Ni2Al3(10-11)-Al surface carrying an atomic H adlayer, supercell area of 1.21 nm²; r2SCAN+rVV10//rev-vdW-DF2 (remark: not checked against measurements; the surface itself rearranges); ΔEf per adsorbate at 14.9 nm^-2 vs. H2(g), mean: -0.16 eV; ΔEf per adsorbate at 16.5 nm^-2 vs. H2(g), mean: -0.15 eV; ΔEf per adsorbate at 20.7 nm^-2 vs. H2(g), mean: -0.11 eV
an adlayer of atomic P on Al/Cu-terminated η2-CuAl(001) (axes b < c < a), 1.23 nm² cell; optB88-vdW//rev-vdW-DF2 (remark: not checked against measurements; the surface itself rearranges; may be far too high, as forms that rebuild the surface were set aside); adsorbate formation energy averaged over the layer, 10.6 nm⁻², with chemical potentials set by PH3(g) and H2(g): -0.58 eV; adsorbate formation energy averaged over the layer, 13.0 nm⁻², with chemical potentials set by PH3(g) and H2(g): -0.45 eV
layer of Rh adatoms on the Rh(100) surface, supercell area of 1.16 nm²; rev-vdW-DF2 (remark: not checked against measurements); adsorbate formation energy averaged over the layer, 0.9 nm⁻², taking Rh(s) as the zero of energy for Rh: 0.83 eV; adsorbate formation energy averaged over the layer, 13.8 nm⁻², taking Rh(s) as the zero of energy for Rh: 0.00 eV; adsorbate formation energy averaged over the layer, 17.2 nm⁻², taking Rh(s) as the zero of energy for Rh: 0.11 eV